* RhYH6 (R-3m, No. 166): DFT (r2SCAN) nearest neighbours (Rh–H) 1.63 Å, nearest neighbours (Y–H) 2.44 Å
* GaMgLa (Pnma, No. 62): DFT (r2SCAN) nearest neighbours (Mg–Ga) 2.82 Å, nearest neighbours (La–Ga) 3.24 Å
* Sr2Co(PO4)2 (P21/c): r2SCAN+U nearest neighbours (P–O) 1.52 Å, nearest neighbours (Co–O) 2.03 Å, nearest neighbours (Sr–O) 2.44 Å
* perovskite-type Rh3HoB: DFT (r2SCAN) nearest neighbours (Rh–B) 2.08 Å, nearest neighbours (Ho–Rh) 2.94 Å
* CoRh4Pt5 (Pmmm): DFT (r2SCAN) nearest neighbours (Pt–Pt) 2.63 Å, nearest neighbours (Co–Rh) 2.69 Å, nearest neighbours (Rh–Rh) 2.72 Å
* Cr2AsSe (P-6m2, No. 187): DFT (r2SCAN) nearest neighbours (Cr–As) 2.59 Å, nearest neighbours (Cr–Se) 2.66 Å
* Pt19Sr5 (R-3m, No. 166): DFT (r2SCAN) nearest neighbours (Pt–Pt) 2.68 Å, nearest neighbours (Sr–Pt) 3.13 Å
* calcium ferrate(IV) (CaFeO3) (Imma, No. 74): r2SCAN+U nearest neighbours (Fe–O) 1.92 Å, nearest neighbours (Ca–O) 2.33 Å
* Ti4Zr2C3As3 (C2/c, No. 15): DFT (r2SCAN) nearest neighbours (Ti–C) 2.16 Å, nearest neighbours (Zr–C) 2.29 Å, nearest neighbours (Ti–As) 2.65 Å
* Ga4Zn4Y3 (Immm, No. 71): DFT (r2SCAN) nearest neighbours (Zn–Ga) 2.42 Å, nearest neighbours (Y–Ga) 3.09 Å, nearest neighbours (Y–Zn) 3.14 Å
* Co4La2Ge3Sb (P4mm, No. 99): DFT (r2SCAN) nearest neighbours (Co–Ge) 2.35 Å, nearest neighbours (Co–Sb) 2.50 Å, nearest neighbours (La–Co) 3.23 Å
* Mg3Cr4P6O24 (P-1, No. 2): r2SCAN+U nearest neighbours (P–O) 1.48 Å, nearest neighbours (Cr–O) 1.89 Å, nearest neighbours (Mg–O) 1.99 Å
* CoMgBaF7 (P21/c, No. 14): r2SCAN+U nearest neighbours (Co–F) 1.82 Å, nearest neighbours (Mg–F) 1.89 Å, nearest neighbours (Ba–F) 2.60 Å
* Pd2MoSi3 (Pmc21, No. 26): DFT (r2SCAN) nearest neighbours (Pd–Si) 2.40 Å, nearest neighbours (Mo–Si) 2.50 Å
* AgNiMg2 (P4/mmm, No. 123): DFT (r2SCAN) nearest neighbours (Mg–Ag) 2.74 Å, nearest neighbours (Mg–Ni) 2.74 Å
* In2Au4Ba (I4/mcm, No. 140): DFT (r2SCAN) nearest neighbours (Au–Au) 2.79 Å, nearest neighbours (Au–In) 2.84 Å, nearest neighbours (Ba–Au) 3.44 Å